Calculated properties

formula & space group & case & theory & surface formation energy [J/m²] \\
\hline
RbSb2 & C2/m & (110) surface, 4.0 Å film & r2SCAN meta-GGA & 0.31 \\
Ta$_4$W$_5$ & I4/mmm, no. 139 & (101) surface plane, 12.1 Å film & DFT (PBEsol) & 3.64 \\